{"formula": "the 180° domain wall on (010) in polar orthorhombic (Pca21) ZrO2", "case": "with the tetragonal pattern kept and the polar layers in register, strained across the polar axis by 0% along a and +3% along b", "xc": "HSE06 on r2SCAN+rVV10 geometries", "remark": "not checked against measurements", "barrier to translate the whole wall by one step with each O remaining in its original cation tetrahedron [mJ/m²]": 6.1}